DFT results

compound; symmetry; functional; density [g/cm³]; energy above competing phases [meV/atom]; cohesive energy [eV/atom]; experiment
fergusonite YNbO4; C2/c; DFT (r2SCAN); 5.53; -113; 7.12; density = 5.57 g/cm³ (β-fergusonite, calculated from cell)